DFT results

We ran r2SCAN on a free-standing [100] nanowire (d = 0.46 nm) of silver (Ag) in #225 (4 atoms in one repeat length) (remark: this method missed its lab check on elements' work functions) and found that its work function Φ is 4.22 eV.

When (CH3)3CN/Mo(321) (1.11 nm² surface supercell) is calculated with rev-vdW-DF2, the surface work function at 0.9 adsorbates/nm² is 4.05 eV, the mean Bader partial charge summed over each adsorbate, at 0.9 adsorbates per square nanometer is -0.94 e, the surface work function at 1.8 adsorbates/nm² is 3.71 eV, the mean Bader partial charge summed over each adsorbate, at 1.8 adsorbates per square nanometer is -0.95 e, the surface work function at 2.7 adsorbates/nm² is 3.61 eV and the mean Bader partial charge summed over each adsorbate, at 2.7 adsorbates per square nanometer is -0.91 e.

We ran RPBE on rescaled r²SCAN geometries on a free-standing 0.91 nm thick (010) film of TiSi in Pnma (5 atomic layers) (remark: this method missed its lab check on elements' work functions) and found that its work function Φ is 3.79 eV.

When an adlayer of C6H6 on W(110) (1.78 nm² cell) is calculated with rev-vdW-DF2 (remark: a forced packing, past saturation), the surface work function at 3.9 adsorbates/nm² is 3.48 eV and the mean Bader partial charge summed over each adsorbate, at 3.9 adsorbates per square nanometer is -1.04 e.

When a free-standing [100] nanowire (d = 0.73 nm) of cobalt (Co) in #225 (14 atoms in one repeat length) is calculated with RPBE on rescaled PBEsol geometries (remark: this method missed its lab check on elements' work functions), the work function Φ is 3.93 eV.

When pseudomorphic rhodium on copper (100) (1 ML film) is calculated with r²SCAN+rVV10 (remark: a stack has a lower form in a 2×2 cell), the Φ is 5.33 eV, the shortest distance between the first layer and substrate Cu atoms is 2.63 Å, the Bader charge q per atom, first atomic layer is -0.12 e, the size of the outermost atomic layer's Hirshfeld spin moment, per atom is 0.88 Bohr magnetons and the d-band center of the top layer relative to the Fermi level is -1.92 eV.

We ran r²SCAN+rVV10 on pseudomorphic Ta on bare TaC(100) (2 monolayers) and found that its Φ is 4.40 eV, its shortest distance between the first layer and substrate C atoms is 2.15 Å, its Bader charge q per atom, first atomic layer is 0.42 e, its size of the outermost atomic layer's Hirshfeld spin moment, per atom is 0.00 Bohr magnetons and its d-band center of the top layer relative to the Fermi level is 0.92 eV.

We ran rev-vdW-DF2 on an adlayer of OH on Ni(111) (0.85 nm² cell) (remark: at best metastable in rev-vdW-DF2) and found that its surface work function at 14.2 adsorbates/nm² is 5.18 eV, its mean Bader partial charge summed over each adsorbate, at 14.2 adsorbates per square nanometer is -0.47 e, its surface work function at 15.3 adsorbates/nm² is 4.97 eV and its mean Bader partial charge summed over each adsorbate, at 15.3 adsorbates per square nanometer is -0.48 e.

When the Ru(0001) slab with a (2×2) O_hcp adlayer at ¼ ML and 15.9 added Cl adatoms per nm² (surface unit cell of 1.01 nm²) is calculated with rev-vdW-DF2//r²SCAN+rVV10 (remark: a rebuilt layer, which a real surface needn't reach; r2SCAN+rVV10 missed its lab check on level shifts), the Φ is 5.93 eV and the work-function difference, modified minus unmodified surface is 0.49 eV.

We ran PBEsol on rescaled r²SCAN geometries on a free-standing [0001] nanowire (d = 0.59 nm) of molybdenum phosphide (MoP) in #187 (Mo3P3 per period, 6 atoms in total) (remark: this method missed its lab check on elements' work functions) and found that its work function Φ is 4.21 eV.

When the CH3O adlayer on Mo/Si-terminated t-MoSi2(110) (1.25 nm² surface supercell) is calculated with rev-vdW-DF2, the surface work function at 0.8 adsorbates/nm² is 4.14 eV, the mean Bader partial charge summed over each adsorbate, at 0.8 adsorbates per square nanometer is -0.79 e, the surface work function at 2.4 adsorbates/nm² is 3.70 eV, the mean Bader partial charge summed over each adsorbate, at 2.4 adsorbates per square nanometer is -0.80 e, the surface work function at 4.0 adsorbates/nm² is 3.61 eV and the mean Bader partial charge summed over each adsorbate, at 4.0 adsorbates per square nanometer is -0.68 e.

When Cl-adsorbed RuAl(110) (θ = 1.0 Cl/nm², initially adsorbate-free surface) (surface unit cell of 1.00 nm²) is calculated with RPBE//r²SCAN+rVV10 (remark: r2SCAN+rVV10 missed its lab check on level shifts; r2SCAN+rVV10's magnetism here may be an artefact), the Φ is 4.66 eV and the work-function difference, modified minus unmodified surface is 0.07 eV.

When a free-standing [110] nanowire (d = 0.42 nm) of cobalt monosilicide (CoSi) in #198 (Co4Si4 per period, 8 atoms in total) is calculated with RPBE on rescaled r²SCAN geometries (remark: this method missed its lab check on elements' work functions; partly reconstructed from the ideal cut; counted from a Fermi level inside its gap), the work function Φ is 4.36 eV.

When an inhibitor layer of butanoic acid (bound by nPrCOOH → C4H7O2* + ½ H2) on bare Cu(111) slab (1.48 nm² supercell, coverage of 0.7 molecules/nm²) is calculated with r²SCAN+rVV10, the Φ is 4.56 eV.

When CH3 adlayer on the Al/Co-terminated CoAl(110) surface (0.91 nm² surface supercell) is calculated with rev-vdW-DF2, the surface work function at 1.1 adsorbates/nm² is 4.65 eV, the mean Bader partial charge summed over each adsorbate, at 1.1 adsorbates per square nanometer is -0.58 e, the surface work function at 3.3 adsorbates/nm² is 4.06 eV, the mean Bader partial charge summed over each adsorbate, at 3.3 adsorbates per square nanometer is -0.60 e, the surface work function at 4.4 adsorbates/nm² is 3.79 eV and the mean Bader partial charge summed over each adsorbate, at 4.4 adsorbates per square nanometer is -0.61 e.

We ran r²SCAN+rVV10 on pseudomorphic tungsten on niobium (100) (1 ML film) and found that its Φ is 3.98 eV, its shortest distance between the first layer and substrate Nb atoms is 2.66 Å, its Bader charge q per atom, first atomic layer is -0.56 e, its size of the outermost atomic layer's Hirshfeld spin moment, per atom is 0.68 Bohr magnetons and its d-band center of the top layer relative to the Fermi level is 0.32 eV.

We ran rev-vdW-DF2 on SiF* on Si-terminated tetragonal WSi2(112) (1.24 nm² surface supercell) (remark: lies above a mixture of thinner and denser layers in rev-vdW-DF2; may be far too high, as forms that rebuild the surface were set aside) and found that its surface work function at 6.4 adsorbates/nm² is 5.80 eV and its mean Bader partial charge summed over each adsorbate, at 6.4 adsorbates per square nanometer is 0.01 e.

When initially bare cubic TaN(100), after replacing 1.3 N per nm² by 3 Cl each (0.77 nm² cell) is calculated with r²SCAN+rVV10 (remark: r2SCAN+rVV10's magnetism here may be an artefact; the starting surface has a lower form), the Φ is 4.99 eV and the work-function difference, modified minus unmodified surface is 1.87 eV.

We ran rev-vdW-DF2 on C6H6 adsorbed on Ru/Si-terminated CsCl-type RuSi(110) (1.7 nm² surface supercell) and found that its surface work function at 0.6 adsorbates/nm² is 4.62 eV, its mean Bader partial charge summed over each adsorbate, at 0.6 adsorbates per square nanometer is -0.13 e, its surface work function at 1.2 adsorbates/nm² is 4.26 eV and its mean Bader partial charge summed over each adsorbate, at 1.2 adsorbates per square nanometer is -0.18 e.

When pseudomorphic platinum on zirconium (0001) (2 ML) is calculated with r²SCAN+rVV10 (remark: the slab's magnetism may be an artefact), the Φ is 5.82 eV, the shortest distance between the first layer and substrate Zr atoms is 2.60 Å, the size of the outermost atomic layer's Hirshfeld spin moment, per atom is 0.00 Bohr magnetons and the d-band center of the top layer relative to the Fermi level is -1.42 eV.

When NH adsorbed on Al-terminated γ-TiAl(110) (1.37 nm² surface supercell) is calculated with rev-vdW-DF2 (remark: the surface itself rearranges), the surface work function at 13.1 adsorbates/nm² is 2.94 eV, the surface work function at 17.5 adsorbates/nm² is 3.98 eV and the mean Bader partial charge summed over each adsorbate, at 17.5 adsorbates per square nanometer is -1.47 e.

We ran rev-vdW-DF2 on F overlayer of adatoms on Si-terminated Mo3Si(110) (1.35 nm² surface supercell) (remark: the surface itself rearranges) and found that its surface work function at 8.9 adsorbates/nm² is 6.55 eV, its mean Bader partial charge summed over each adsorbate, at 8.9 adsorbates per square nanometer is -0.82 e, its surface work function at 11.8 adsorbates/nm² is 6.38 eV, its mean Bader partial charge summed over each adsorbate, at 11.8 adsorbates per square nanometer is -0.82 e, its surface work function at 14.8 adsorbates/nm² is 6.29 eV and its mean Bader partial charge summed over each adsorbate, at 14.8 adsorbates per square nanometer is -0.83 e.

When a freestanding 0.75 nm thick membrane with (110) surface orientation, made of cobalt disilicide (CoSi2) in #225 (4-atomic-layer-thick film) is calculated with RPBE on rescaled r²SCAN geometries (remark: this method missed its lab check on elements' work functions), the work function Φ is 4.83 eV.

We ran r2SCAN on a free-standing 4.1 nm thick (0001) film of Os in P63/mmc (19 atomic layers) (remark: this method missed its lab check on elements' work functions) and found that its work function Φ is 5.35 eV.

When an adsorbed Cp layer on the Si-terminated Mo5Si3(110) surface (1.01 nm² surface supercell) is calculated with rev-vdW-DF2, the surface work function at 1.0 adsorbates/nm² is 4.56 eV, the mean Bader partial charge summed over each adsorbate, at 1.0 adsorbates per square nanometer is -1.37 e, the surface work function at 2.0 adsorbates/nm² is 4.38 eV, the mean Bader partial charge summed over each adsorbate, at 2.0 adsorbates per square nanometer is -1.39 e, the surface work function at 3.0 adsorbates/nm² is 4.33 eV and the mean Bader partial charge summed over each adsorbate, at 3.0 adsorbates per square nanometer is -1.09 e.

We ran r²SCAN+rVV10 on pseudomorphic rhenium on platinum (111) (1 ML film) (remark: the slab's magnetism may be an artefact) and found that its Φ is 5.67 eV, its shortest distance between the first layer and substrate Pt atoms is 2.65 Å, its Bader charge q per atom, first atomic layer is 0.25 e, its size of the outermost atomic layer's Hirshfeld spin moment, per atom is 0.00 Bohr magnetons and its d-band center of the top layer relative to the Fermi level is -0.99 eV.

When an overlayer of CH3C on Si-terminated NiSi2(111) (1.15 nm² surface supercell) is calculated with rev-vdW-DF2 (remark: the surface itself rearranges), the surface work function at 4.3 adsorbates/nm² is 4.07 eV, the mean Bader partial charge summed over each adsorbate, at 4.3 adsorbates per square nanometer is -1.45 e, the surface work function at 5.2 adsorbates/nm² is 4.00 eV, the mean Bader partial charge summed over each adsorbate, at 5.2 adsorbates per square nanometer is -1.48 e, the surface work function at 6.1 adsorbates/nm² is 3.95 eV and the mean Bader partial charge summed over each adsorbate, at 6.1 adsorbates per square nanometer is -1.51 e.

When a free-standing 2.36 nm thick (111) film of Al3Sc in Pm-3m (10 atomic layers) is calculated with PBEsol on rescaled r²SCAN geometries (remark: this method missed its lab check on elements' work functions), the work function Φ is 4.36 eV.

When a freestanding 0.8 nm thick membrane with (100) surface orientation, made of aluminum (Al) in #225 (4-atomic-layer-thick film) is calculated with r2SCAN (remark: this method missed its lab check on elements' work functions), the work function Φ is 4.39 eV.

When pseudomorphic rhodium on palladium (111) (1 ML film) is calculated with r²SCAN+rVV10 (remark: the program warned about an electronic state; the slab's magnetism may be an artefact), the Φ is 5.22 eV, the shortest distance between the first layer and substrate Pd atoms is 2.69 Å, the Bader charge q per atom, first atomic layer is 0.01 e, the size of the outermost atomic layer's Hirshfeld spin moment, per atom is 1.29 Bohr magnetons and the d-band center of the top layer relative to the Fermi level is -1.74 eV.

We ran PBEsol on rescaled r²SCAN geometries on a freestanding 0.64 nm thick membrane with (100) surface orientation, made of titanium nitride (TiN) in #225 (3 atomic planes, ordered array of 5.6 N adatoms per nm² on the upper surface) (remark: this method missed its lab check on elements' work functions) and found that its WF (avg. of top and bottom faces) is 3.82 eV.

When a free-standing 0.83 nm diameter [100] nanowire of Rh in Fm-3m (15 atoms per repeat) is calculated with r2SCAN (remark: this method missed its lab check on elements' work functions; magnetic here, unlike the bulk, perhaps spuriously), the work function Φ is 4.45 eV.